Simulation summary

the neutral complex [Sb(H₃SiO₄)(OH)₂(H₂O)] in water (seesaw, singlet, ligand bound by 1 O, protonated at O ×3; ligand, in any protonation state: silicate) was studied in B3LYP-D4/C-PCM with no outer waters, where its maximum harmonic vibrational wavenumber equals 3828 cm^-1.

Within scalar-relativistic r2SCAN, the isolated neutral Ir–Bi diatomic system (in the lowest electronic state located) is found to have a HOMO level at 1 Å separation of -5.46 eV, a HOMO level at 1.1 Å separation of -5.51 eV, a HOMO level at 1.2 Å separation of -5.08 eV, a HOMO level at 1.3 Å separation of -4.66 eV, a HOMO level at 1.4 Å separation of -4.20 eV and a HOMO level at 1.5 Å separation of -4.37 eV.

interstitially incorporated Nb in amorphous WN (optimized from starting points in the largest free-volume pockets, avg. over sites) was studied in DFT-r2SCAN (remark: a learned potential made the glass), where its Nb Bader charge at the local minimum equals 1.81 e, its volume assigned to niobium at rest by Bader partitioning of the charge density equals 11.8 Å^3, its μ(Nb) at the equilibrium site equals 0.0 μ_B and its dNN of Nb at its relaxed site equals 2.03 Å.

Within scalar-relativistic Hartree-Fock, the isolated neutral N–Cd diatomic system (lowest electronic state found, unrestricted calculation) (remark: unlike r2SCAN's) is found to have a 2M_S at R = 1.6 Å of 3.

Within r2SCAN with HSE06 band edges, Al at an interstitial site (Alᵢ) in rhombohedral indium gallium zinc oxide [#160] (remark: a lower state may be missing; the guest may have taken a host atom's site; a further charge may be stable) is found to have a highest thermodynamically stable charge state of 3 e.

the gas-phase reaction MoF4(OH) → MoF4 + OH was studied in CCSD(T)//PBE0-D3(BJ) (remark: not checked against measurements), where its bond dissociation energy at 298 K (as an enthalpy) equals 331.1 kJ/mol.

Within r2SCAN with HSE06 band edges, a Ge atom occupying an Al lattice site (Ge_Al) in α-aluminum oxide [#167] (remark: a charge may not be stable; this method missed its lab check) is found to have a minimum stable charge state of -3 e.

the 180° domain wall on (31-40) in wurtzite AlP (an IDB* with a kink every 3½ cells, whose step moves those kinks, at +3% biaxial strain across the polar axis) was studied in HSE06 on r2SCAN+rVV10 geometries (remark: not checked against measurements), where its γDW equals 179.2 mJ/m² and its domain-wall motion barrier per unit wall area equals 104.3 mJ/m².

Within optB88-vdW//rev-vdW-DF2, the reaction Ni(acac)2(g) + 2/3 Si3H8(g) → NiSi2(s) + 2 CH3C(O)CHCCH2(g) + 5/3 H2(g) + 2 H2O(g) (acac: acetylacetonate) (remark: this method missed its lab check, putting depositions too far uphill) is found to have a reaction energy (electronic) of 2.27 eV, a Gibbs reaction energy at 200 °C, all gases at 1 bar each of -0.79 eV, a Gibbs reaction energy at 300 °C, all gases at 1 bar each of -1.39 eV and a Gibbs reaction energy at 400 °C, all gases at 1 bar each of -1.98 eV.

Ni solute in cubic molybdenum [#229] was studied in optB86b-vdW on r2SCAN geometries (remark: the same calculation in r2SCAN missed its lab check on differences between solutes), where its equilibrium Ea for diffusion via vacancies, from the ground-state site equals 3.70 eV.

CH3CH(CH3)OH adsorbed on Rh(111) precovered with 9.9 CO per nm² (1.01 nm² cell) was studied in RPBE//rev-vdW-DF2 (remark: the same calculation in rev-vdW-DF2 missed its lab check on clean surfaces), where its surface binding energy of the adsorbate, Eb (negative if bound) equals 0.82 eV and its ΔΔE_ads vs. clean surface (positive = weaker binding) equals 0.77 eV.

Within LAK, LuCuSi [P63/mmc] (r2SCAN structure) is found to have a ρλ along the a axis at constant λ of 21.8 ×10⁻¹⁶ Ω m², a c-axis ρ₀λ figure of merit in the constant-mean-free-path approximation of 43.6 ×10⁻¹⁶ Ω m² and a resistivity scaling figure of merit ρλ (constant-λ approximation, from orientation-averaged σ) of 26.1 ×10⁻¹⁶ Ω m².

An Al atom (in CH3Al; bonded to C, and to 2 O of the surface) of the adsorbed product of the step O-AlMe2* + H → O-AlMe* + CH4 (earlier: AlMe3 monomer binds at O-H and loses Me as CH4) on α-cristobalite SiO₂(101) surface with 4.9 single silanol groups per nm² (adsorbate coverage of 0.61 per nm²) was studied in PBEsol ΔSCF on r2SCAN+rVV10 geometries (remark: its lab check passed, but had no case like this; its calibration, in a metal, may not carry over; the product may have lower forms), where its Al 2p3/2 binding energy (referenced to the vacuum level of the adsorbate-free surface, calibrated to one measured line) equals 79.44 eV.

Within transition-state theory on HSE06-D3(BJ)//r2SCAN+rVV10, the ligand transfer F* + BCl3 → Cl* + BFCl2, which hands Cl to a top Hf atom (originally bonded to 5 F and 1 O) on a-HfO₂ with an areal fluorine density of 6.7×10¹⁴ cm⁻² (in-plane supercell area: 1.19 nm2) (remark: r2SCAN+rVV10 missed its lab check on barriers; a higher saddle may lie on the way; a lower path may exist; much of the barrier may be the way back from a partly reacted state; one patch of a glass that a learned potential made; the barrier may be largely the molecule's release from another site; the surface is metastable, as it has a lower form) is found to have a lg(r/s⁻¹) per free surface site at 350 °C, starting from the gas at a pressure of 1 Torr of 1.8, a common logarithm of the elementary-step rate constant in s⁻¹ at 150 °C, referenced to the adsorbed state of -1.6, a common logarithm of the elementary-step rate constant in s⁻¹ at 250 °C, referenced to the adsorbed state of 1.3 and a common logarithm of the elementary-step rate constant in s⁻¹ at 350 °C, referenced to the adsorbed state of 3.3.

the gas-phase reaction SiCl3(CH2CH2CH3) + Si(O)(OSiH3)3 → SiCl3(CHCH2CH3) + Si(OH)(OSiH3)3 (second reactant: a molecular model of a non-bridging oxygen, which is an Si-O radical; surface modeled: silica) was studied in r2SCAN-D4//ωB97X-D3(BJ) (remark: not checked against measurements), where its ΔrH(298 K) equals -101.9 kJ/mol.

Within PBE0-D3(BJ)//ωB97X-D3(BJ), the gas-phase dissociative electron attachment e⁻ + GeMe3Br → GeMe3 + Br⁻ (remark: not checked against measurements) is found to have a thermochemical reaction threshold ΔE(0 K) of 0.61 eV.

Within DD-r2SCAN, a substitutional Co atom (Co_Si) in diamond cubic silicon (total magnetic moment 1 μB for q = 0 and 2 μB for q = -1) (remark: may be a broken-symmetry spin state; such values missed their lab check) is found to have a photoluminescence linewidth at 0 K for recombination of a conduction-band electron with the defect in charge state 0 of 0.11 eV and a luminescence band width at 0 K for capture of a hole by the defect with charge -1 of 0.10 eV.

Within DFT-r2SCAN, β-Ga2O3 (C2/m) with Ge on 8.33% of the Ga sites (3.2×10²¹ cm⁻³) (periodic array of neutral dopants, site beside 4 O, at the undoped r2SCAN lattice, site symmetry m) (remark: not checked against measurements; another form is close in energy, and other methods may prefer it) is found to have a spin–orbit coupling (SOC) contribution to the Fermi level position above the conduction band bottom for rigid-band filling of the pure host to the same electron density of 0.000 eV.

A Ga atom (bonded to 4 O at 1.83 to 1.87 Å) in amorphous Ga-Zn oxide (Ga:Zn = 2:1) (defect-free, quenched sample 2) was studied in r2SCAN with semicore states (remark: such values missed their lab check; a learned potential made the glass), where its ⁷¹Ga C_Q equals 17.6 MHz.

Within CCSD(T)//ωB97X-D3(BJ), the gas-phase ion-pair formation e⁻ + SnMe2(OH) → SnMe2⁺ + OH⁻ + e⁻ (remark: not checked against measurements) is found to have a thermochemical reaction threshold ΔE(0 K) of 8.82 eV.

the aqueous cleavage of the Si-As bond of SiH2(OH)-AsH2 (a cluster model of arsenic-doped silicon) by OH⁻ (plus 3 explicit H2O, etchant conc. 1 M, proceeding associatively) was studied in ωB97M-V/SMD//B3LYP-D4 (remark: this method missed its lab check), where its ΔG‡ component at 25 °C from the electronic energy in vacuum equals 45.0 kJ/mol, its continuum solvation contribution to the Gibbs energy of activation at 25 °C equals 3.7 kJ/mol, its contribution of the zero-point energy change to the free energy of activation at 25 °C equals -2.7 kJ/mol, its thermal enthalpy term in the activation free energy at 25 °C equals -3.6 kJ/mol and its entropic contribution (−TΔS‡) to the Gibbs free energy of activation at 25 °C equals 10.0 kJ/mol.

An O vacancy (charge +1; the missing O was bonded to 1 In and 2 Zn; nearest metals Zn at 1.8 Å, In at 1.8 Å, Zn at 1.9 Å, Ga at 3.5 Å and Ga at 3.7 Å) in amorphous oxide with a metal composition of In:Ga:Zn = 1:2:1 was studied in DFT-r2SCAN (remark: not checked against measurements; a learned potential made the glass; this form is never the stable one in HSE06), where its root-mean-square width of the entire electron spin resonance spectrum arising from indium, gallium and hydrogen hyperfine interactions equals 430.8 mT, its rms width of the whole ESR spectrum from In, Ga and H hyperfine coupling with the dominant nucleus omitted equals 18.3 mT and its normalized participation ratio of the spin density (~170-atom cell) equals 0.039.

Within HISS, F on O's site in amorphous In-Ga-Zn oxide (In:Ga:Zn = 2:1:2) (at an O site originally bonded to Zn at 1.88 Å, Ga at 2.07 Å, In at 2.16 Å, In at 2.34 Å) (remark: a learned potential made the glass; not checked against measurements; one site in one model) is found to have a (−1/+1) transition level below the conduction band of -0.22 eV.

an extra Mg atom in amorphous Si3N4 (charge 0, mean over cells' lowest sites) was studied in DFT-r2SCAN (remark: a learned potential made the glass; the guest binds to a flaw of the glass in some cells), where its electrons lost by Mg according to Bader charge analysis equals 1.72 e and its net spin moment equals 0 μ_B.

Within r2SCAN on r2SCAN+rVV10 geometries, an Al atom (bonded to 3 Cl, and to O of the surface) of intact adsorbed AlCl3 on Ir(111), with a quarter layer of O in fcc hollows (2×2) (coverage 0.98 per nm²) is found to have a net Bader charge of the aluminum atom in the ground state of 2.40 e, a net Bader charge of the core-ionized aluminum atom, core-hole charge included of 2.60 e and a number of electrons gained by the adsorbate on core-hole formation from Bader analysis, which overestimates the charge transfer of 0.42.

Diffusion of the Zr_Ni-V_Ni complex in MnP-type nickel monosilicide (path: the lowest for long-range travel along one line) was studied in DFT-PBEsol (remark: a rival form or path lies close; not checked against measurements), where its lowest principal component of the activation elastic dipole tensor, transition state minus the orientation average of the ground state (positive if the crystal expands) equals -2.5 eV, its ΔP2 (ΔP1 ≤ ΔP2 ≤ ΔP3), principal values of the saddle-point elastic dipole minus the orientation-averaged ground-state dipole, positive = expansive equals 3.1 eV and its ΔP_max, largest principal elastic dipole of the transition state after subtracting the orientation-averaged ground-state dipole (positive for dilatation of the crystal) equals 21.8 eV.

Within rev-vdW-DF2, free-standing monolayer 1T-SnSe2 (remark: such values missed their lab check) is found to have a valence-band-maximum energy with respect to the vacuum level of -6.17 eV.

Within RPBE + defect scattering theory, Ru on Al's site in Al3Zr [I4/mmm] (the 4c Al site, D023 structure) (remark: not checked against measurements) is found to have a direction-averaged residual resistivity per atomic percent in the dilute limit of 49.2 μΩ cm per at.%.

The etch reaction ZrO2(s) + 4 Hhfac(g) → Zr(hfac)4(g) + 2 H2O(g) of ZrO₂ (bulk) [P21/c] was studied in r2SCAN+rVV10, where its ΔE_rxn per atom removed (overall reaction) equals -0.75 eV.

An O atom (neighbours Zn at 1.99 Å (which has 5 O), Zn at 2.00 Å (4 O), Zn at 2.01 Å (4 O), In at 2.15 Å (5 O); 2.54 Å from the defect) at interstitial H (charge -1; as H on metal; nearest metals Zn at 1.6 Å, Zn at 1.8 Å, Zn at 2.3 Å, Zn at 3.1 Å and In at 3.3 Å) in a-In-Zn-O (cation ratio In:Zn = 1:2) was studied in LAK ΔSCF on r2SCAN geometries (remark: not checked against measurements; a learned potential made the glass; usually not the lowest form at this charge; includes a lasting rearrangement of the glass; without the cell's charged background, about 0.2 eV higher per unit of positive charge), where its XPS chemical shift ΔEb of the O 1s level relative to its mean in the defect-free film equals -0.47 eV.

Al substituting for Cu at the metastable form of the coincidence interface of Al-terminated θ-CuAl2(001) with N-terminated WC-type TaN(0001) (most favourable site, a single antisite atom per 1.08 nm², 3:15 in-plane cell ratio, misoriented by 15°, TaN strained 0.1%/-3.7%) was studied in DFT-r2SCAN (remark: an idealized interface, with no sites tried inside the TaN; the clean interface may be only metastable; a lower structure may exist), where its nearest-neighbour Al-Al distance of the antisite atom equals 2.61 Å, its nearest-neighbour Al-Cu distance of the antisite atom equals 2.68 Å and its Voronoi polyhedron volume, Al antisite equals 17.6 Å^3.

Within DFT-HSE06, free-standing single layer of 1T-HfSe₂ with one adsorbed oxygen atom (remark: the same atoms are lower as another defect; not checked against measurements) is found to have a ΔHf(q = 0) vs O₂ gas of -0.63 eV.